InBiS, Te substituting for S in a sheet, 1 in 12 / DFT-HSE06 / calculated maximum gap around the Fermi energy: 1.965 eV / calculated energy separation between the highest filled and lowest empty states: 1.965 eV
CBiO3, neutral vacancy on the C sublattice in a sheet, 40-atom supercell / DFT-HSE06 (remark: doubtful) / calculated maximum gap around the Fermi energy: 1.419 eV